Within rev-vdW-DF2, Al(Me-amd)Cl2 adsorbed on Al-terminated RuAl(100) (Me-amd: N,N'-dimethylacetamidinate) is found to have a d(Al_ads–Ru_surf), shortest of 2.47 Å, a shortest Al_ads–Al_surf distance of 2.73 Å, a d(N_ads–Al_surf), shortest of 2.04 Å, a d(Cl_ads–Al_surf), shortest of 2.46 Å, an adsorbate Al–N bond length of 1.92 Å and a length of the longest C-N bond within the adsorbed species of 1.46 Å.